Computed values

[GGA-PBEsol] zirconium monocarbide (space group P6₃mc) (remark: doubtful: it includes the strain energy of another functional's geometry): ΔHf = -0.34 eV per atom [measured: ZrC (Fm-3m): formation enthalpy = -196.65 kJ/mol (298 K)]
[DFT-LDA] VSnSe2S2 (space group Pm), 1 + 1 superlattice: theoretical band-gap energy = 0.00 eV
[GGA-PBEsol] MoReW₆ (space group P2/m), superlattice period 2 + 2: average distance between Re and its 8 nearest neighbours = 2.719 Å, average distance between Mo and its 8 nearest neighbours = 2.724 Å
[DFT-LDA] Bi2S3, sheet: ionization potential (IP) = 6.59 eV
[GGA-PBE] TaSiC₂ (space group P6₃mc): DOS near EF (about ±0.4 eV) = 0.334 states/eV per atom
[GGA-PBE] rhombohedral Bi (space group R-3m): a = 4.582 Å, c-axis lattice parameter = 12.16 Å, mass per unit volume = 9.413 g/cm^3, average nearest-neighbor distance = 3.107 Å, average distance between Bi and its 3 nearest neighbours = 3.107 Å [measured: a = 4.55, c = 11.862 Å (α, rhombohedral, hexagonal axes), density = 9.8 g/cm³ (A7, 293 K)]
[GGA-PBEsol] InAlB₂N₄ (space group P3m1), superlattice period 2 + 2: volume = 9.2 A^3/atom
[r²SCAN] Ga₂InAlSb₄ (space group P222₁), superlattice period 2 + 2: average distance between Al and its 6 nearest neighbours = 2.949 Å